Within r²SCAN, the twin boundary in MoP (WC-type, twin plane (21-33)) is found to have a shortest Mo-Mo distance of 2.88 Å, a shortest Mo-P distance of 2.34 Å and a shortest P-P distance of 2.30 Å.